| Crystal | Space group | Case | Theory | Remark | Highest phonon wavenumber at q = 0 (without LO–TO splitting) [1/cm] |
|---|---|---|---|---|---|
| NbPd2 | Immm, orthorhombic | -1% biaxial strain in the (100) plane | hybrid DFT (HSE06) | without LO-TO splitting | 208 |
| Ge2Pb | Imm2, orthorhombic | on the lattice of SnGe2 | MACE-MPA-0 (machine-learned potential) | without LO-TO splitting | 256 |
| Ba2FO3Sc | P4/nmm, tetragonal | -1.6% uniaxial strain along [001] | hybrid DFT (HSE06) | without LO-TO splitting | 614 |
| Co2ZnSn | Fm-3m | +2.4% biaxial strain in the (110) plane | PET-OMat-S (machine-learned potential) | without LO-TO splitting | 220 |
| Sr2ScBiO6 | R-3 | - | LC-ωPBE | without LO-TO splitting | 782 |
| CsGeI6Sb | P312, trigonal | at 1 GPa | DFT (r2SCAN) | without LO-TO splitting | 164 |
| TiAl3 | P63/mmc | - | DFT (PBEsol) | without LO-TO splitting | 359 |
| Ru2Si | Fm-3m, cubic | at 8 GPa | hybrid DFT (HSE06) | without LO-TO splitting | 425 |